bare monoclinic HfO2(-111), O atom (in C4H9O; bonded to C, and to Hf of the surface) of reacted tBuOH (split into C4H9O (on Hf) and H (on O)), coverage 0.76 per nm² by r²SCAN on r²SCAN+rVV10 geometries (remark: other products may be lower) → Bader charge of O (ground state) -1.23 e, Bader charge of O (with the core hole, counting its charge) -0.72 e, adsorbate's gain of Bader electrons with the core hole (which overstates the charge transfer) 0.28
bixbyite yttrium sesquioxide, Hf_Y–v_O center, +1 charge state, on the yttrium site with 6 oxygen neighbors between 2.25 and 2.33 Å by r2SCAN (remark: the vacancy's electrons may be shared out unevenly) → Bader charge of O (one atom 3.3 Å from the defect's centre) -1.47 e, Bader charge of Y (one atom 3.6 Å from the defect's centre) 2.20 e, Bader charge of O (mean over 2 atoms 3.6 Å from the defect's centre) -1.48 e, Bader charge of O (one atom 3.8 Å from the defect's centre) -1.47 e, Bader charge of Y (one atom 3.9 Å from the defect's centre) 2.20 e, Bader charge of Y (mean over 2 atoms 4.0 Å from the defect's centre) 2.21 e